DFT results

ZnReO3 (R-3) by evGW@r²SCAN → calculated smallest valence-to-conduction band gap at the same k-point 1.438 eV
Al3BN4 (P-43m), +1% biaxial strain in the (110) plane by r²SCAN+D4 → strain energy 3.118 meV per atom, mean in-plane stress σ∥ (positive = tensile) 5.419 GPa
MgZrRu4 intermetallic (F-43m, cubic) by r²SCAN+rVV10 → density of states within about 0.2 eV of the Fermi energy 1.056 states/eV per atom
Au2In intermetallic (Cmc21, orthorhombic) by HISS (remark: doubtful: it relaxed to a cell whose proportions differ from the given one's by over 8%) → density of states within about 0.2 eV of the Fermi energy 0.207 states/eV per atom
Cd2Sn2P3Sb (C2, monoclinic) by r2SCAN meta-GGA → conduction-band effective mass 0.04 m_0
TaRuCo intermetallic (P63/mmc, hexagonal), 3 GPa by SG4 → volume 13.3 Å³/atom
spinel Sn3N4 (Fd-3m) by r2SCAN meta-GGA → calculated band gap 0.92 eV [lab value: band gap 1.6 eV (γ, spinel, direct, approximate)]
CdHg2Zn2Se5 (cadmium mercury zinc selenide) (R3m, rhombohedral), +2.4% biaxial strain parallel to (0001) by DFT (PBEsol) → lowest Γ-point phonon frequency excluding acoustic modes (imaginary reported as negative) 19.23 cm^-1
Hf2TiS4Se2 (P3m1, trigonal), constrained to the Hf2SnS4Se2 lattice by SevenNet-l3i5+D3(BJ) (machine-learned potential) (remark: without LO-TO splitting) → ω_max(Γ) 328 cm^-1
Nb2V3Al intermetallic (R-3m, rhombohedral) by DFT (PBEsol) → density of states within about 0.2 eV of the Fermi energy 1.020 states/eV per atom, Hill-averaged shear modulus GH 70.91 GPa, Hill-averaged Young's modulus 188.3 GPa, C11 265.0 GPa, C12 167.3 GPa, C13 111.3 GPa
TiWAlC (titanium tungsten aluminum carbide) (P-3m1, trigonal) by mBEEF → formation energy from the elements -0.40 eV per atom
Au3AgBi2 intermetallic (I4/mmm, tetragonal) by DFT (PBEsol) → density of states within about 0.2 eV of the Fermi energy 0.419 states/eV per atom, C11 105.0 GPa, C12 105.7 GPa, C13 40.24 GPa, C33 186.3 GPa, C44 -7.97 GPa